At the DD-r2SCANH level, ZnSiO3 in Ibam, orthorhombic (+2% uniaxial strain along [001]) shows a calculated energy gap of 7.66 eV. At the DFT-PBEsol level, RhCo2Ni in Pmm2, orthorhombic (+1.5% biaxial strain in the (001) plane, other dimensions held) shows an average nearest-neighbor distance ⟨d_NN⟩ of 2.499 Å, a shortest Co–X distance (X in the first shell) of 2.473 Å and a longest Co bond length in the first coordination shell of 2.621 Å.